monoclinic hafnium oxide, C<sub>i</sub> defect, charge +1, spin 1/2, about C1 symmetry, nucleus: O with 4 Hf at 2.08 to 2.24 Å, 2.54 Å from the atom with the most spin / HSE / smallest-magnitude principal value of the ¹⁷O hyperfine tensor -14.9 MHz / oxygen-17 hyperfine interaction tensor eigenvalue with the middle absolute value -15.0 MHz / oxygen-17 hyperfine interaction tensor eigenvalue farthest from zero -24.2 MHz / core contribution to the ¹⁷O Fermi contact term 2.10 MHz
α-quartz silica (space group P3<sub>2</sub>21), (V<sub>O</sub>–F<sub>O</sub>) defect complex, charge 0, spin 1/2, about C1 symmetry, nucleus: O with 2 Si at 1.61 to 1.62 Å, 3.41 Å from the atom with the most spin / HSE / smallest-magnitude principal value of the ¹⁷O hyperfine tensor -30.5 MHz / oxygen-17 hyperfine interaction tensor eigenvalue with the middle absolute value -30.9 MHz / oxygen-17 hyperfine interaction tensor eigenvalue farthest from zero -37.9 MHz / core contribution to the ¹⁷O Fermi contact term 1.13 MHz
alpha-alumina (space group R-3c), P<sub>Al</sub> defect, charge -1, spin 1/2, about C3 symmetry, nucleus: O with 3 Al at 1.84 to 1.94 Å and 1 P at 1.88 Å, 1.88 Å from the atom with the most spin, mean of 3 alike / HSE / smallest-magnitude principal value of the ¹⁷O hyperfine tensor 9.17 MHz / oxygen-17 hyperfine interaction tensor eigenvalue with the middle absolute value -10.2 MHz / oxygen-17 hyperfine interaction tensor eigenvalue farthest from zero 10.7 MHz / core contribution to the ¹⁷O Fermi contact term 4.11 MHz
zinc oxide (ZnO), (H<sub>i</sub>–V<sub>Zn</sub>) defect complex, charge +1, spin 1, about Cs symmetry, nucleus: O with 3 Zn at 1.93 Å and 1 H at 2.20 Å, 3.34 Å from the atom with the most spin / HSE / smallest-magnitude principal value of the ¹⁷O hyperfine tensor -0.78 MHz / oxygen-17 hyperfine interaction tensor eigenvalue with the middle absolute value -3.03 MHz / oxygen-17 hyperfine interaction tensor eigenvalue farthest from zero -14.2 MHz / core contribution to the ¹⁷O Fermi contact term 4.41 MHz
monoclinic zirconia, C<sub>O</sub> defect, charge +1, spin 1/2, on the O site with 3 Zr at a mean 2.09 Å, about C1 symmetry, nucleus: O with 4 Zr at 2.16 to 2.29 Å, 2.65 Å from the atom with the most spin / HSE (remark: this charge is never the stable one) / smallest-magnitude principal value of the ¹⁷O hyperfine tensor -5.46 MHz / oxygen-17 hyperfine interaction tensor eigenvalue with the middle absolute value -5.63 MHz / oxygen-17 hyperfine interaction tensor eigenvalue farthest from zero -18.8 MHz / core contribution to the ¹⁷O Fermi contact term 3.25 MHz
β-gallium oxide (space group C2/m), O<sub>i</sub> defect, charge -1, spin 1/2, about Ci symmetry, nucleus: O with 3 Ga at 1.81 to 1.95 Å, 4.59 Å from the atom with the most spin, mean of 2 alike / HSE (remark: this charge is never the stable one) / smallest-magnitude principal value of the ¹⁷O hyperfine tensor -5.50 MHz / oxygen-17 hyperfine interaction tensor eigenvalue with the middle absolute value -5.55 MHz / oxygen-17 hyperfine interaction tensor eigenvalue farthest from zero -10.6 MHz / core contribution to the ¹⁷O Fermi contact term 1.17 MHz
IGZO (InGaZnO<sub>4</sub>) (space group P2/m), N<sub>O</sub> defect, Ga and Zn ordered in rows, charge 0, spin 1/2, on the O site with 2 Ga and 2 Zn at a mean 2.03 Å, about Cs symmetry, nucleus: O with 2 Ga at 1.88 to 2.20 Å and 2 Zn at 1.97 to 1.98 Å, 2.77 Å from the atom with the most spin, mean of 2 alike / HSE / smallest-magnitude principal value of the ¹⁷O hyperfine tensor -9.02 MHz / oxygen-17 hyperfine interaction tensor eigenvalue with the middle absolute value -9.19 MHz / oxygen-17 hyperfine interaction tensor eigenvalue farthest from zero -27.1 MHz / core contribution to the ¹⁷O Fermi contact term 4.62 MHz